DFT results

Zn–Y pair (neutral atoms, isolated), lowest electronic state found, head-on collision, by centre-of-mass energy
functional: scalar-relativistic MP2
remark: not checked against measurements; less sure, as one determinant describes the pair poorly
minimum interatomic separation R_min in a collision at 1 eV: 2.373 Å
minimum interatomic separation R_min in a collision at 10 eV: 1.659 Å

amorphous mixed oxide of indium, gallium and zinc in the atomic proportions 5:1:6, hydroxyl's O at interstitial H (charge +1)
functional: LAK with a full core hole on r²SCAN geometries
remark: such values missed their lab check; a learned potential made the glass; some sites include a lasting rearrangement of the glass
shift in the O K-edge absorption threshold from that of the same atom with no defect, average of 16 sites: 1.96 eV
displacement of the oxygen K-edge absorption threshold energy from the same atom's defect-free value, minimum over 16 sites: 1.28 eV
maximum signed shift among 16 sites of the O K-edge NEXAFS onset from that of the same atom in the defect-free cell: 2.55 eV
O K-edge NEXAFS onset shift scatter (1σ, N = 16 sites): 0.30 eV
avg. O K-edge XAS ΔE_onset (8 sites bonded to 2 In + 1 Zn, ref. same atom without defect): 1.96 eV
avg. O K-edge XAS ΔE_onset (5 sites bonded to 1 In + 2 Zn, ref. same atom without defect): 1.82 eV

Si(001)-2×1 surface with a single subsurface C atom beneath the reactive site, otherwise clean, reaction SiH2Cl* → SiH2* + Cl* (decomposition of an adsorbed fragment; the group's Cl moves to a surface Si atom that is two bonds from its site, and its Si atom bonds to a surface Si atom that is two bonds from its site) at the two atoms of one dimer (Si-SiH2Cl and Si-Cl), 2.36 nm² cell
functional: RPBE//r²SCAN+rVV10
remark: r2SCAN+rVV10 missed its lab check on barriers; a state with two lone dangling bonds may have a lower, spin-polarized form; other bonds change too
reaction barrier: 0.94 eV
backward reaction barrier: 0.73 eV

α-Al2O3 (R-3c), Be on Al's site, in its lowest form at each charge
functional: HSE06
remark: the supercell may bias an open shell's anisotropy; not checked against measurements
lowest principal value of the elastic dipole tensor for q = +1, EF = E_VBM (positive = expansive): -3.2 eV
elastic dipole P_mid (intermediate eigenvalue, positive for outward expansion of the crystal), charge +1, EF = VBM: -2.3 eV
largest elastic dipole eigenvalue at charge +1, Fermi energy at the valence-band maximum (positive if the lattice expands): 12.5 eV

rhodium aluminide (RhAl) (Pm-3m, No. 221), γ-line for a rigid shift of 1/2[1-11] on the (110) plane
functional: r²SCAN
remark: not checked against measurements
peak restoring shear stress from the GSFE curve, normal-only relaxation: 12.98 GPa
generalized stacking fault energy (GSFE) at the end of the slip path, relaxed only normal to the fault plane: 1314 mJ/m²

C2H2 adsorbed on N-terminated ε-TaN(10-11)
functional: optB88-vdW//rev-vdW-DF2
remark: the same calculation in rev-vdW-DF2 missed its lab check
adsorption energy (negative values indicate binding): -3.60 eV
formation energy (reference species: CH4(g), H2(g)): 0.83 eV

gas-phase oxidative addition Ir(EtCp)(CO) + H2 → IrH2(EtCp)(CO)
functional: ωB97X-D3(BJ)
change in entropy from reactants to products at 298 K and 1 bar: -139.4 J/(mol K)
ΔZPE_rxn: 21.5 kJ/mol

surface reaction SiCl2F2* → SiCl2F* + F* on the Ni-terminated δ-Ni2Si(100) surface (axes b < a < c)
functional: r²SCAN+rVV10//rev-vdW-DF2
remark: the same calculation in rev-vdW-DF2 missed its lab check; the path may rise further; only an estimate, as no saddle converged; further bonds break past the saddle
activation energy from the adsorbed reactant: 0.06 eV
transition-state energy referenced to the vapour-phase reactant: -0.90 eV

Hf0.5Zr0.5O2 in the tetragonal P42/nmc structure with Be replacing 3.12% of the cations, charge-balanced by vacancies on 1.56% of the O sites, clamped to the polar phase's (111) plane at 0% biaxial strain, in its own lowest orientation, one quasi-random Zr16Hf15BeO63 cell
functional: GGA-PBEsol
remark: the same calculation in r2SCAN+rVV10 missed its lab check; the tetragonal cell is distorted, and is tetragonal only on average
mean static relative permittivity at constant strain: 56.9
out-of-plane static permittivity at fixed strain, fourfold axis about 55° from the film normal: 42.6
smallest principal value of εr^S (static): 21.5
intermediate principal static dielectric constant at constant strain: 49.6
largest principal low-frequency dielectric constant, clamped (fixed strain): 99.8

reaction Ru(PhEt)(chd)* → Ru(cyclo[C(CHCH3)CHCHCHCHCH])(chd)* + H* on Ru(0001) precovered with 7.5 O per nm², 1.59 nm² cell, PhEt: ethylbenzene, chd: 1,3-cyclohexadiene
functional: RPBE//rev-vdW-DF2
remark: the reactant is unbound in this method, so this means little
activation energy from the adsorbed reactant: 0.56 eV

single Mo atom on unsupported graphene with a six-carbon hole (one ring) functionalized with H, one per rim atom on all 6 rim atoms
functional: RPBE on r²SCAN+rVV10 geometries
remark: the same calculation in r2SCAN+rVV10 missed its lab check
transition-state energy for penetration relative to the free atom: 2.01 eV
energy relative to an adatom on the pristine sheet at the transition state for passing through: 1.84 eV

aqueous GeH(GeH3)2-SiH3 + HF reaction (Ge–Si cleavage, SiGe cluster model), 3 further explicit waters, etchant at 1 mol/L, direct path with no adduct
functional: r²SCAN-D4/SMD//B3LYP-D4
remark: this method missed its lab check; ωB97M-V's barriers for Ge and SiGe are far above those from measured etch rates
Δ‡G at 25 °C (greatest increase from the reactants or any preceding local minimum): 189.0 kJ/mol
per-bond log10 TST rate (rate in s⁻¹) for 1 M etchant at T = 25 °C: -20.3

2,2,6,6-tetramethyl-3,5-heptanedione (enol) adsorbed on bare Cu2O(111), coverage 0.81 per nm², intact
functional: r²SCAN+rVV10
remark: at best metastable, as a reacted form is lower in r2SCAN+rVV10
E_ads (negative for stable adsorption): -1.60 eV

an extra Mo atom in amorphous AlN, charge +3, Fermi level at mid-gap, mean over cells' lowest sites
functional: HSE06 on r²SCAN geometries
remark: not checked against measurements; a learned potential made the glass
solution energy referenced to the isolated Mo atom: -1.74 eV

clean Cu(111) surface, reaction HfCp(NMe2)3 → C11H22HfN3* + H* (by C-H scission; HfCp(NMe2)3 = (cyclopentadienyl)tris(dimethylamido)hafnium) at a full inhibitor layer of methanethiol (bound by MeSH → CH3S* + ½ H2; 6.1 per nm²), 1.48 nm² cell, gas at 10 Pa
functional: transition-state theory on optB88-vdW//r²SCAN+rVV10
remark: not checked against measurements; the inhibitors move aside, over an unknown barrier; with estimated vibrations
kB T² d ln k/dT for the reaction from the adsorbed state at 250 °C: 2.09 eV
common logarithm of the forward reaction rate coefficient (per second, from the adsorbed state) at 250 °C: -7.4
log10 of the fraction of impinging molecules that react at 250 °C: -18.7

thermal ALD of IrSi on Si-terminated IrSi(011) (axes b < a < c) from IrCp(CO)2, then Si2H6, doses: 10 Pa for 2 s then 100 Pa for 10 s, with 5 s purges
functional: a mean-field microkinetic model on optB88-vdW//rev-vdW-DF2 (worse than guessing on published processes)
remark: this model missed its lab check; growth from the precursor alone may be false; the precursor already loosens a ligand as it lands; the model has no sink for the precursor's carbon, so any that stays limits growth; self-limited growth, off the film's composition
net GPC (Ir, 400 °C): 12 atoms/nm²
net GPC (Si, 400 °C): 20 atoms/nm²

gaseous Fe(iPr-fmd)3, iPr-fmd: N,N'-diisopropylformamidinato
functional: PBE0-D3(BJ)
remark: a ground state's spin is unsure
energy of the doublet relative to the sextet: 49.1 kJ/mol
energy of the quartet relative to the sextet: 62.0 kJ/mol

bare Si(100), with buckled dimers (p(2×2)) versus amorphous Si2N2O with 1.7 NH2, 3.4 OH and 3.4 NH per nm², initial uptake of SiHCl3 with no inhibitor, precursor at 10 Pa
functional: transition-state theory on r²SCAN+rVV10 (no better than guessing on published processes)
remark: this method missed its lab check on sticking probabilities; first steps on ideal surfaces, not a film's selectivity; one patch of a glass that a learned potential made; the slab has a lower form; this approach missed its lab check on selectivity
log10 R_uptake(bare Si) − log10 R_uptake(Si2N2O) at 400 °C: 1.3
log10 R_uptake(bare Si) − log10 R_uptake(Si2N2O) at 500 °C: 1.3
log10 R_uptake(bare Si) − log10 R_uptake(Si2N2O) at 600 °C: 1.2

gas-phase ligand exchange between TiCl4 and SiH2I2 to form TiCl3I and SiH2ClI
functional: PBE0-D3(BJ)//ωB97X-D3(BJ)
remark: not checked against measurements
ΔH of reaction at 298 K: -1.6 kJ/mol

gas-phase dissociative electron attachment e⁻ + PMe2(iPr) → PMe2 + iPr⁻
functional: r²SCAN-D4//ωB97X-D3(BJ)
remark: not checked against measurements
thermochemical reaction threshold ΔE(0 K): 2.97 eV

aqueous cleavage of the Si-O bond of Si(CH3)(OH)2-OSiH3 (a cluster model of a low-k organosilicate) by water (helped by H2PO4⁻), 3 further explicit waters, etchant at 1 mol/L, associative path
functional: ωB97M-V/SMD//B3LYP-D4
remark: this method missed its lab check; the change with temperature is unreliable
Δ‡G at 80 °C (greatest increase from the reactants or any preceding local minimum): 92.7 kJ/mol
per-bond log10 TST rate (rate in s⁻¹) for 1 M etchant at T = 80 °C: -0.8
Δ‡G at 160 °C (greatest increase from the reactants or any preceding local minimum): 108.7 kJ/mol
per-bond log10 TST rate (rate in s⁻¹) for 1 M etchant at T = 160 °C: -0.1

CF2O(a) → CF2(a) + O(a) on the Ir(111) facet
functional: optB88-vdW//rev-vdW-DF2
remark: the same calculation in rev-vdW-DF2 missed its lab check
activation energy from the adsorbed reactant: 0.77 eV
transition-state energy referenced to the vapour-phase reactant: 0.28 eV

clean Ge(001)-(2×1) apart from the reaction site, reaction SiH2Cl* → SiH2* + Cl* (decomposition of an adsorbed fragment; the group's Cl moves to a surface Ge atom that is three or more bonds from its site, and its Si atom bonds to a surface Ge atom that is two bonds from its site) at the two atoms of one dimer (Ge-SiH2Cl and Sn-Cl), 2.56 nm² cell
functional: r²SCAN+rVV10
remark: other bonds change too
zero-point correction to the activation barrier: -0.03 eV

saddle point on the gas-phase reaction path from SiCl(CH3)3 + Si(OH)(NH2)3 to Si(CH3)3(OSi(NH2)3) + HCl, singlet path; second reactant: a molecular model of a silanol on nitride; surface modeled: silicon nitride
functional: ωB97X-D3(BJ)
absolute value of the imaginary frequency: 136 cm-1
Hirshfeld charge of the first reactant fragment: -0.22 e

dissociation of an isolated YOBr molecule into YO and Br⁻ upon capture of a free electron
functional: ωB97M-V//ωB97X-D3(BJ)
remark: not checked against measurements
thermochemical reaction threshold ΔE(0 K): 0.89 eV

amorphous In-Zn-O with In:Zn = 1:1, O atom (bonded to 3 In and 1 Zn; 3.84 Å from the defect) at an O vacancy holding one H (charge +1; as H on metal; the missing O was bonded to 4 In; nearest metals In at 2.1 Å, In at 2.2 Å, In at 2.8 Å, Zn at 3.2 Å and In at 3.2 Å)
functional: r²SCAN
remark: such values missed their lab check; a learned potential made the glass; includes a lasting rearrangement of the glass
electric quadrupole coupling constant C_Q of the O-17 nucleus: -3.16 MHz
quadrupole asymmetry parameter η: 0.74

interstitial N at the B20 CoSi(001)/Ti-terminated TiN(111) interface, one solute atom per 1.15 nm², matched at 6:15 surface cells, rotated by 0°, TiN strained by 1.5% and -2.4%
functional: RPBE
remark: the same calculation in r2SCAN missed its lab check; an idealized interface, with no sites tried inside the TiN; the interface was relaxed in a higher electronic state; the conductor would break within itself first
change in ideal work of separation per segregant atom, Rice-Wang thermodynamic model, segregant on the CoSi fracture surface (negative if embrittling): 0.62 eV

reaction TiCp2* → Ti(Cp)* + (Cp)* on Al-terminated Al3Ti(110)
functional: optB88-vdW//rev-vdW-DF2
remark: this method puts whole depositions too far uphill; a bond is so stretched that an adsorbate may be little more than its pieces
energy change of the surface reaction, each species adsorbed on its own: -0.47 eV

CH3N(CH2)CHCHNCH3 adsorbed on Co/Si-terminated CoSi(100)
functional: r²SCAN+rVV10//rev-vdW-DF2
remark: the same calculation in rev-vdW-DF2 missed its lab check; the slab's lower magnetic state isn't used
formation energy referenced to gas-phase CH4, NH3 and H2: 4.97 eV

t-Hf0.5Zr0.5O2 (110) slab in vacuum (P42/nmc, 6 cation layers), indexed on a 3.6 × 3.6 × 5.2 Å cell, Hf and Zr in alternate planes, at +3% biaxial strain, bare, held to its symmetry
functional: one-shot HSE06 on r²SCAN+rVV10 orbitals and geometries
remark: not checked against measurements; keeps its phase only while its symmetry is held; the k-mesh can miss a band edge
electron affinity measured from the bulk EC to the mean of the two surface vacuum levels: 2.73 eV

shorted capacitor of monoclinic (P21/c) HfO2 (001) between Ti-ended TiN(111) electrodes, 8 cation planes thick, clamped to the polar phase's lattice, twofold axis a along the polar phase's long axis, rock-salt TiN strained to fit the film, abrupt single-domain model
functional: PBEsol on r²SCAN+rVV10 geometries
remark: not checked against measurements
out-of-plane electric field strength in the film: 0.1 MV/cm

Li2PdSb (lithium palladium antimonide) (F-43m, No. 216)
functional: RPBE + Boltzmann transport with electron-phonon scattering
remark: the same calculation in r2SCAN missed its lab check
phonon contribution to the electrical resistivity at 295 K: 17.0 micro-ohm cm
electron mean free path at 295 K, ρλ/ρph: 7.09 nm